DFT (r2SCAN) predicts that Au₄Am in I4/mmm, tetragonal has a states at the Fermi level per eV per atom of its element (Am 6d) of 0.53, a states at the Fermi level per eV per atom of its element (Am 5f) of 0.95 and a states at the Fermi level per eV per atom of its element (Au 5d) of 0.079.